Calculations on BiPtTe (Pmn21, No. 31) (uniaxially strained by +1.6% along [001]) with MVS yield a density of states N(E) averaged over approximately E_F ± 0.2 eV of 0.533 states/eV per atom.

Calculations on MoAlB4 (Immm) with DFT (PBEsol) (remark: without LO-TO splitting) yield a highest optical phonon frequency at Γ of 1007 cm-1.

With optB88-vdW, we obtain for Al2CuAgTe4 (I-4, No. 82) ((100) in-plane biaxial strain of +1%) a V/N of 30.5 Å^3/atom.

Calculations on WPt3 (P4/mmm) with hybrid DFT (HSE06) yield an E_f of -0.29 eV/atom.

With r2SCAN+rVV10, we obtain for Bi3SbSe2Te4 (Pm, No. 6) (remark: doubtful: it includes the strain energy of another functional's geometry) an enthalpy of mixing ΔH_mix from the R-3m end members Sb2SeTe2 and Bi2SeTe2 of 1.853 meV atom⁻¹.

Calculations on ordered Sn0.4Ge0.6 (C2/m, No. 12) with DFT (PBEsol) (remark: metallic, and in good metals electrons carry most of the heat; the lattice part leaves out scattering by electrons, so may be too high) yield a lowest zone-centre optic mode frequency (negative when imaginary) of 46.51 cm-1, a κ_l,avg (300 K) of 13.31 W m⁻¹ K⁻¹ and a Tr(κ_L)/3 at 300 K with zero isotopic mass variance of 13.97 W m⁻¹ K⁻¹.

Calculations on OsBa2H6 (Fm-3m, No. 225) with DFT (r2SCAN) yield an ε(0) of 10.6.

Calculations on ordered InP0.6As0.4 (Imm2, No. 44) with DFT (LDA) yield an E_f of -0.21 eV/atom.

With PET-MAD-S 1.6 (machine-learned potential), we obtain for MgZrIn6 (P4/mmm) a Hill-averaged shear modulus G_H of 19.89 GPa, a Young's modulus (Voigt–Reuss–Hill average) of 53.21 GPa, a c11 of 84.02 GPa, a c12 of 46.82 GPa, a c13 of 37.73 GPa and a c33 of 79.70 GPa.

Calculations on GaInBP3 (P3m1, No. 156) (uniaxially strained by -3% along [0001]) with DFT (PBEsol) (remark: without LO-TO splitting) yield a highest optical phonon frequency at Γ of 751 cm-1.

With DFT (r2SCAN), we obtain for AuNb2Hf (P4/mmm, No. 123) a V/N of 18.7 Å^3/atom.

With r2SCAN+D3(BJ), we obtain for Sn3Zn2O8 (C2/m, No. 12) a direction-averaged optical dielectric constant of 3.930 and a mean long-wavelength refractive index of 1.982.

Calculations on IrNbZr2 (Ama2, No. 40) with r2SCAN+D3(BJ)-ATM yield an E_f of -0.47 eV/atom.

Calculations on PdTeSe (P21/c, No. 14) (uniaxially strained by -0.8% along [010]) with r2SCAN+rVV10 yield a V/N of 22.7 Å^3/atom.

With PET-OMat-S (machine-learned potential), we obtain for ordered Sn0.5Ge0.25Si0.25 (P3m1, No. 156) (remark: without LO-TO splitting) a highest optical phonon frequency at Γ of 414 cm-1.

With r2SCAN+rVV10, we obtain for TaHfCa2N4 (P2/m, No. 10) a density of states N(E) averaged over approximately E_F ± 0.2 eV of 0.184 states/eV per atom.

With hybrid DFT (HSE06), we obtain for YRhAuCu (Pmmm) (on the lattice of YRhAuAg) a density of states N(E) averaged over approximately E_F ± 0.2 eV of 0.108 states/eV per atom.

Calculations on Zn4BeSeTe4 (Imm2, No. 44) with vdW-DF3-opt2 yield a V/N of 26.1 Å^3/atom.

With rVV10, we obtain for Al3Co4Ge (Pmmm, No. 47) (remark: doubtful: it includes the strain energy of another functional's geometry) an E_f of -0.44 eV/atom.

With optB88-vdW, we obtain for SnAlPt5 (P4/mmm, No. 123) a V/N of 17.5 Å^3/atom.

Calculations on SnAl2ZnN4 (I-4, No. 82) with MACE-MPA-0+D3(BJ) (machine-learned potential) yield a B_0 of 178 GPa.

Calculations on MoAlSi (Fdd2) with hybrid DFT (HSE06) yield a V/N of 14.1 Å^3/atom.

Calculations on Tl2Ga2S3Te (P3m1) with HISS yield a calculated bandgap energy of 0.92 eV.

Calculations on CaMg2NAs (P4/mmm) with PET-OMAD-S (machine-learned potential) yield an E_f of -0.91 eV/atom.

Calculations on Ti4Se5 (I4/m) with GFN1-xTB (tight binding) yield a lowest zone-centre optic mode frequency (negative when imaginary) of 47.93 cm-1.

With DFT (LDA), we obtain for WZn2MgAs4 (I-42m, No. 121) a density of states N(E) averaged over approximately E_F ± 0.2 eV of 0.129 states/eV per atom.

Calculations on Bi2ScO4Br (P4/mmm, No. 123) with DFT (r2SCAN) yield a V/N of 16.5 Å^3/atom.

With PET-OMAD-S (machine-learned potential), we obtain for Bi6ZrHf2Ca3 (C2/m, No. 12) a Hill-averaged shear modulus G_H of 26.46 GPa, a Young's modulus (Voigt–Reuss–Hill average) of 68.14 GPa, a maximum zone-centre phonon frequency ω_max of the modelled cell of 178.7 cm-1, an enthalpy of mixing ΔH_mix from the R-3m end members CaZrBi2 and CaHfBi2 of 0.035 meV atom⁻¹, a Poisson's ratio (Hill) of 0.287 and a longitudinal sound velocity v_l (polycrystalline) of 3.184 km/s.

Calculations on Al2Cu3Ni (P-3m1, No. 164) with rev-vdW-DF2 yield a density of states N(E) averaged over approximately E_F ± 0.2 eV of 0.510 states/eV per atom.

With rVV10, we obtain for ZrPt2S4Te2 (P3m1, No. 156) a c33 of 39.47 GPa, a c44 of 18.79 GPa and a Poisson's ratio (Hill) of 0.244.

Calculations on ordered TaGe0.5Si1.5 (Amm2, No. 38) with MS-PBEl yield an E_f of -0.30 eV/atom.

Calculations on BaAg2S2 (P-3m1) with HSE12 yield a maximum zone-centre phonon frequency ω_max of the modelled cell of 254.4 cm-1.